At the PET-OMat-S (machine-learned potential) level, ZrTaC₂ (space group No. 156) shows a total energy with respect to the P3̄m1-ordered phase of -25.94 meV/atom.